Computed values

Si2H6 adsorbed on bare Si(100), with buckled dimers (p(2×2)), coverage 0.85 per nm², intact
functional: rev-vdW-DF2//r²SCAN+rVV10
remark: the same calculation in r2SCAN+rVV10 missed its lab check; at best metastable, as a reacted form is lower in r2SCAN+rVV10
adsorption energy (negative if bound): -0.60 eV

CH4 on amorphous HfO2 bearing 6.7 nm⁻² F, coverage 0.84 per nm², intact
functional: rev-vdW-DF2//r²SCAN+rVV10
remark: not checked against measurements; one small patch, and a learned potential made the glass; the surface is metastable, as it has a lower form
adsorption energy (negative if bound): -0.23 eV

acetic acid adsorbed on amorphous Al2O3 with 7.2 F per nm², coverage 0.90 per nm², intact
functional: ωB97M-V//r²SCAN+rVV10
remark: not checked against measurements; one small patch, and a learned potential made the glass; the surface is metastable, as it has a lower form
adsorption energy (negative if bound): -1.81 eV

HfBr4/amorphous SiO2 adsorption system, dried surface with strained, exposed silicon and 1.4 free OH per nm², coverage 0.69 per nm², intact
functional: r²SCAN+rVV10
remark: this method missed its lab check; one small patch, and a learned potential made the glass; the surface is metastable, as it has a lower form; at best metastable, as a reacted form is lower in r2SCAN+rVV10
adsorption energy (negative if bound): -1.20 eV